First-principles data

r2SCAN meta-GGA predicts that Li2SnTeO6 in Pnn2 (remark: without LO-TO splitting) has a highest Γ-point phonon frequency of 776 1/cm.

r2SCAN meta-GGA predicts that Ti₃B₄ in Immm, No. 71 (remark: without LO-TO splitting) has a highest Γ-point phonon frequency of 835 1/cm.